First-principles data

Calculations on SrCaY₄S₈ (#160) with HSE06 yield a calculated band gap Eg of 3.46 eV.
With r2SCAN+rVV10, we obtain for RbNa₃Ca₄Br₁₂ (#204) a calculated band gap Eg of 5.10 eV.
Calculations on KOsP (#129) with HSE06 yield a calculated band gap Eg of 0.00 eV.
Calculations on Pd₅Te₈Se₂ (#8) with r2SCAN+rVV10 yield a calculated band gap Eg of 0.00 eV.
Calculations on HgZr₂Br₄ (#12) with HSE06 yield a calculated band gap Eg of 1.00 eV.
With HSE06, we obtain for Hg2MnTi2S6 (C2/m) a calculated band gap Eg of 0.00 eV.
Calculations on DyNpPo₄ (#44) with HSE06 (remark: 4f levels left out) yield a calculated band gap Eg of 0.00 eV.
Calculations on C₂H₈Cl₂CuN₄ (#15) with HSE06 yield a calculated band gap Eg of 3.06 eV.